When oxygen-site fluorine (FO) in La9Al3O2 (P-3m1, trigonal) (1 in 4) is calculated with HSE06, the near-Fermi-level density of states (DOS, window half-width ≈ 0.4 eV) is 0.693 states/eV per atom. When strontium-site europium (EuSr) in Sr2Pt4AlSi3 (C222, orthorhombic) (1 in 6) is calculated with PBEsol, the near-Fermi-level density of states (DOS, window half-width ≈ 0.4 eV) is 0.748 states/eV per atom, the electron spin polarization in an energy window around EF is 27.54 %, the net spin magnetization integrated over the cell is 6.811 μ_B and the highest spin moment of any atom is 6.667 μ_B. We ran MS-B86bl on the (110) surface plane of ordered Cd0.5Zn0.5S (Pmn21, orthorhombic) (13.7 Å film) (remark: doubtful: it includes the strain energy of another functional's geometry) and found that its surface energy is 0.3 J/m². When a two-dimensional structure of phosphonium bromide (P4/nmm, tetragonal) (1 layer) is calculated with HSE06+D3, the cleavage energy Ecl is 0.5 J/m². When InGa5Al2N8 (P-4m2, tetragonal) is calculated with HSE06, the calculated widest gap in the density of states around EF is 3.090 eV and the calculated HOMO-LUMO energy gap ΔEHL is 3.090 eV. When the neutral palladium vacancy (VPd) (11-fold site) in BaPd6Si4 (P-6m2, hexagonal) (33-atom cell) is calculated with r²SCAN, the near-Fermi-level density of states (DOS, window half-width ≈ 0.4 eV) is 0.391 states/eV per atom. We ran HSE06 on Ti2WNi (Cmmm, orthorhombic) and found that its VRH Poisson's ratio is 0.353, its polycrystalline longitudinal sound velocity is 5.218 km/s, its aggregate shear-wave velocity VS is 2.484 km/s and its ΘD (elastic) is 339.7 K. We ran HSE06 on Rb2PdF2Cl2 (Cmmm) and found that its calculated widest gap in the density of states around EF is 3.500 eV and its calculated HOMO-LUMO energy gap ΔEHL is 3.500 eV. We ran PBEsol on ZrMoO5 (C2/c, monoclinic) (remark: doubtful: it relaxed to a cell whose proportions differ from the given one's by over 8%) and found that its enthalpy of formation is -2.5 eV atom⁻¹. When ZrV2Te6 (C2/m, monoclinic) is calculated with HSE06+D3(BJ), the magnetic moment per atom is 0.4 Bohr magnetons per atom. When Ag substituting for Rh (next to 2 Rh and 6 Sn) in Rh3Sn4 (R-3m) (1 in 12) is calculated with PBEsol, the energy of substitution is 0.6 eV. We ran optB88-vdW on a neutral Al vacancy (next to 4 P) in Al8NP7 (P-4m2) (64-atom cell, from the pure elements) (remark: doubtful: it includes the strain energy of another functional's geometry) and found that its E_f is 4.7 eV. We ran r²SCAN on the (110) surface of BaSrPdAg (F-43m) (8.1 Å film) and found that its electron work function is 2.4 eV. When the (110) surface of ZrAg2In (P4mm) (6.8 Å film) is calculated with HSE06 (remark: doubtful: it includes the strain energy of another functional's geometry), the surface energy is 1.1 J/m². We ran r²SCAN on the neutral molybdenum vacancy (VMo) (site 4 of 4) in TaMo4N5 (Amm2, orthorhombic) (50-atom cell) and found that its avg. 1NN radial relaxation around the defect (+ outward, − inward) is 0.074 angstrom and its maximum change in position of a host atom is 0.091 angstrom. We ran HSEsol on Al4PAsSb2 (Cm, monoclinic) and found that its calculated Eg is 1.4 eV.